First-principles data

Rh2NiAl3 [P4/mmm]
functional: SevenNet-0 (machine-learned potential)
mean atomic volume: 13 Å3/atom

orthorhombic Ca3Cd2 [Immm, no. 71]
functional: HSE06 hybrid DFT
mean atomic volume: 33 Å3/atom